Simulation summary

hcp iridium in P6<sub>3</sub>/mmc, no. 194, -3% biaxial strain in the (0001) plane by PBE (remark: without LO-TO splitting) => ω<sub>max</sub>(Γ) 186 cm^-1